Simulation summary

transition-state theory on rev-vdW-DF2//r²SCAN+rVV10 predicts that the reaction N-H* + HfCl4 → N-HfCl3* + HCl on aminated monoclinic HfO2(001), with 3.8 bridging NH2 and 3.8 bridging OH per nm² (1.06 nm² cell, gas at 10 Pa) (remark: this method missed its lab check on sticking probabilities; the slab has a lower form; with estimated vibrations) has a base-10 logarithm of the unimolecular rate constant from the adsorbed state in s⁻¹ at 250 °C of -0.1.
HSE06-D3(BJ)//r²SCAN+rVV10 predicts that the reaction O-[C3H9Si]* + Si(OH)(OtBu)3 → O-Si(OtBu)3* + [C3H9Si]OH (Si(OH)(OtBu)3 = tris(tert-butoxy)(hydroxy)silane) at a full inhibitor layer of (dimethylamino)trimethylsilane (bound by SiMe3(NMe2) + H* → SiC3H9* + C2H7N; 2.8 per nm²), less one molecule per cell, on amorphous SiO2 with 4.1 OH per nm² (1.45 nm² cell) (remark: not checked against measurements; a higher saddle may lie on the way; one patch of a glass that a learned potential made; the slab has a lower form) has an E_TS relative to the separated reactants of 2.56 eV and a ΔE‡ (from the adsorbed state) of 3.57 eV.
transition-state theory on optB88-vdW//r²SCAN+rVV10 gives tetrakis(dimethylamido)hafnium adsorbed on a full inhibitor layer of 3-hexyne (bound by hexyne → C6H10*; 0.6 per nm²) on model ruthenium native oxide, disordered RuO₂ on Ru(0001), OH density 3.8 per nm² (supercell area of 1.57 nm²) (remark: not checked against measurements; its electronic state is in doubt; one patch of a glass that a learned potential made; with estimated vibrations) an Arrhenius desorption activation energy of the intact molecule at 250 °C of 2.91 eV, a base-10 logarithm of the rate constant for desorption of the intact molecule in s⁻¹ at 150 °C of -12.5, a base-10 logarithm of the rate constant for desorption of the intact molecule in s⁻¹ at 250 °C of -5.8 and a base-10 logarithm of the rate constant for desorption of the intact molecule in s⁻¹ at 350 °C of -1.4.
transition-state theory on optB88-vdW//r²SCAN+rVV10 gives the reaction Si(NCO)4 → Si(NCO)3* + NCO* at a full inhibitor layer of (dimethylamino)trimethylsilane (bound by SiMe3(NMe2) → SiC5H14N* + ½ H2; 1.9 per nm²), less one molecule per cell, on clean Ru(0001) (1.57 nm² supercell, gas pressure 10 Pa) (remark: not checked against measurements; an unconfirmed saddle; with estimated vibrations) an Arrhenius E_a of the reaction from the adsorbed state at 250 °C of 1.57 eV, a base-10 logarithm of the unimolecular rate constant from the adsorbed state in s⁻¹ at 250 °C of -2.1, a log10(k_rev/s⁻¹) at 250 °C of 6.8 and a log10 of the forward rate per site in s⁻¹ at 250 °C, ignoring the reverse reaction of -2.1.
transition-state theory on rev-vdW-DF2//r²SCAN+rVV10 predicts that the reaction Hf(NO3)4 → HfN4O12* (with its ring open) at a full inhibitor layer of acetic acid (bound by AcOH → C2H3O2* + ½ H2; 7.4 per nm²) on clean W(110) (1.48 nm² supercell, gas pressure 10 Pa) (remark: not checked against measurements; from a constrained structure, not a true saddle; its electronic state is in doubt; other bonds change too; the adsorbed precursor is ionized, so this holds only at about one per cell; the inhibitors move aside, over an unknown barrier; the top may be a constrained point on the way into the layer; with estimated vibrations) has a log10 of the site-normalized net reaction rate in s⁻¹ at 150 °C, with competing channels neglected of -14.3, a log10 of the site-normalized net reaction rate in s⁻¹ at 250 °C, with competing channels neglected of -12.1 and a log10 of the site-normalized net reaction rate in s⁻¹ at 350 °C, with competing channels neglected of -10.6.
transition-state theory on HSE06-D3(BJ)//r²SCAN+rVV10 predicts that the reaction N-H* + MoCl5 → N-MoCl4* + HCl on a-Si₂N₂O surface with 1.7 NH₂ nm⁻², 3.4 OH nm⁻² and 3.4 NH nm⁻² (1.18 nm² supercell, gas pressure 10 Pa) (remark: r2SCAN+rVV10 missed its lab check on sticking probabilities; includes a surface proton's move; its edge-sharing tetrahedra may be unusually reactive; one patch of a glass that a learned potential made; the slab has a lower form; with estimated vibrations) has an Arrhenius E_a of the reaction from the adsorbed state at 250 °C of 0.92 eV and a base-10 logarithm of the unimolecular rate constant from the adsorbed state in s⁻¹ at 250 °C of 4.0.
rev-vdW-DF2//r²SCAN+rVV10 gives tris(acetylacetonato)ruthenium adsorbed on clean Cu(111) (supercell area of 1.48 nm²) (remark: this method missed its lab check on desorption; a lower, reacted state exists) an adsorption energy for molecular (undissociated) adsorption, negative if favorable of -0.52 eV.
r²SCAN+rVV10 gives the reaction [C4H11O3Si]H* + MoCl5 → [C4H11O3Si]MoCl4* + HCl at a full inhibitor layer of butyltrihydroxysilane (bound by Si(nBu)(OH)3 → SiC4H11O3* + ½ H2; 5.2 per nm²) on clean Mo(110) (supercell area of 1.54 nm²) (remark: an unconfirmed saddle; the reference layer relaxed to a lower form) a transition-state Bader charge of the reacting O atom of -1.42 e, a transition-state Bader charge of the reacting H atom of 0.38 e, a transition-state Bader charge of the reacting Mo atom of 1.98 e and a transition-state Bader charge of the reacting Cl atom of -0.40 e.
HSE06-D3(BJ)//r²SCAN+rVV10 predicts that the reaction C8H11O3Si* + H* → C8H12O3Si at a full inhibitor layer of trimethoxy(phenyl)silane (bound by SiPh(OMe)3 + H* → SiC8H11O2* + CH4O; 1.8 per nm²) on non-crystalline Al₂O₃ with 7.2 surface OH groups per square nanometer (supercell area of 1.11 nm²) (remark: r2SCAN+rVV10 missed its lab check on layers' densities and losses; one patch of a glass that a learned potential made; the slab has a lower form) has a kinetic barrier of 0.68 eV, an energy change of reaction, with the products still adsorbed of 0.67 eV, a reaction energy with products at infinite separation of 2.21 eV and an energy required to desorb the gaseous product of 1.54 eV.
transition-state theory on rev-vdW-DF2//r²SCAN+rVV10 gives the reaction Ta(NMe2)5 → Ta(NMe2)4* + NMe2* (Ta(NMe2)5 = pentakis(dimethylamido)tantalum) at a full inhibitor layer of aniline (bound by aniline → C6H6N* + ½ H2; 3.9 per nm²), less one molecule per cell, on bare cubic TaN(100), distorted (1.54 nm² cell, gas at 10 Pa) (remark: not checked against measurements; a product has no bond to the surface, and might desorb; from a constrained structure, not a true saddle; its electronic state is in doubt; the ideal slab's distortion is peculiar to this cell; with estimated vibrations) a log10 of the site-normalized net reaction rate in s⁻¹ at 150 °C, with competing channels neglected of -26.2, a log10 of the site-normalized net reaction rate in s⁻¹ at 250 °C, with competing channels neglected of -22.2 and a log10 of the site-normalized net reaction rate in s⁻¹ at 350 °C, with competing channels neglected of -19.6.
r²SCAN+rVV10 predicts that the reaction O-H* + MoO2Cl2 → O-MoO2Cl* + HCl at a full inhibitor layer of bis(dimethylamino)dimethylsilane (bound by SiMe2(NMe2)2 + H* → SiC4H12N* + C2H7N; 2.0 per nm²), less one molecule per cell, on amorphous MoO₃ with 4.1 × 10¹⁴ OH/cm² (model of Mo native oxide) (supercell area of 1.46 nm²) (remark: not checked against measurements; one patch of a glass that a learned potential made) has an E_TS relative to the separated reactants of -0.27 eV, a ΔE‡ (from the adsorbed state) of 0.49 eV, an increase in TS energy caused by the inhibitor, relative to the uninhibited surface, each at its best site of -0.29 eV, a reaction energy from the separated reactants to the adsorbed products of -0.64 eV and a ΔE_rxn (separated reactants → separated products) of -0.35 eV.
optB88-vdW//r²SCAN+rVV10 gives MoCl5 adsorbed on a full inhibitor layer of (dimethylamino)trimethylsilane (bound by SiMe3(NMe2) → SiC5H14N* + ½ H2; 0.9 per nm²) on unpassivated (010)-oriented NiSi (Pnma axes, with b the smallest lattice constant) (supercell area of 1.13 nm²) (remark: not checked against measurements; includes a rearrangement of the surface; the slab has a lower form) an adsorption energy for molecular (undissociated) adsorption, negative if favorable of -3.49 eV.
transition-state theory on optB88-vdW//r²SCAN+rVV10 predicts that the reaction TiI4 → TiI3* + I* at a full inhibitor layer of aniline (bound by aniline → C6H6N* + ½ H2; 4.5 per nm²) on bare TiN(100) slab (1.78 nm² supercell, gas pressure 10 Pa) (remark: not checked against measurements; an unconfirmed saddle; with estimated vibrations) has a base-10 logarithm of the unimolecular rate constant from the adsorbed state in s⁻¹ at 400 °C of -3.6.
transition-state theory on optB88-vdW//r²SCAN+rVV10 predicts that the reaction HfCp(OMe)3 → Hf(OMe)3* + C5H5* (HfCp(OMe)3 = (cyclopentadienyl)trimethoxohafnium) on clean C54-TiSi₂(001) surface (1.57 nm² supercell, gas pressure 10 Pa) (remark: r2SCAN+rVV10 missed its lab check on sticking probabilities; a higher saddle may lie on the way; other bonds change too; the product can fall back, so it assumes a further step that takes 1 s; the saddle may be that of another motion; the slab has a lower form; with estimated vibrations) has a log10 of the site-normalized net reaction rate in s⁻¹ at 150 °C, with competing channels neglected of -1.9, a log10 of the site-normalized net reaction rate in s⁻¹ at 250 °C, with competing channels neglected of -1.4, a log10 of the site-normalized net reaction rate in s⁻¹ at 350 °C, with competing channels neglected of -1.0 and a log10 of the site-normalized net reaction rate in s⁻¹ at 450 °C, with competing channels neglected of -0.8.
rev-vdW-DF2//r²SCAN+rVV10 gives the reaction [C8H17O3P]H* + Ru(EtCp)2 → [C8H17O3P]Ru(EtCp)* + EtCpH (Ru(EtCp)2 = bis(ethylcyclopentadienyl)ruthenium) at a full inhibitor layer of octylphosphonic acid (bound by OctPO3H2 + NH2* → PC8H18O3* + NH3; 4.3 per nm²), less one molecule per cell, on amorphous Si₃N₄ film surface with NH₂ and NH site densities of 4.3 and 4.3 nm⁻², respectively (supercell area of 1.16 nm²) (remark: not checked against measurements; its edge-sharing tetrahedra may be unusually reactive; one patch of a glass that a learned potential made; the reference layer relaxed to a lower form; the slab has a lower form) a reaction energy from the separated reactants to the adsorbed products of 1.19 eV.
transition-state theory on r²SCAN+rVV10 gives the reaction Si-H* + Hf(OiPr)4 → Si-OiPr* + HfH(OiPr)3 (Hf(OiPr)4 = tetraisopropoxohafnium) on dimerized Si(100)-(2×1) surface saturated with one H atom per dimer atom (2.36 nm² supercell, gas pressure 10 Pa) (remark: this method missed its lab check on sticking probabilities) a log10 of the site-normalized net reaction rate in s⁻¹ at 150 °C, with competing channels neglected of -6.6, a log10 of the site-normalized net reaction rate in s⁻¹ at 250 °C, with competing channels neglected of -6.0, a log10 of the site-normalized net reaction rate in s⁻¹ at 350 °C, with competing channels neglected of -5.7 and a log10 of the site-normalized net reaction rate in s⁻¹ at 450 °C, with competing channels neglected of -5.4.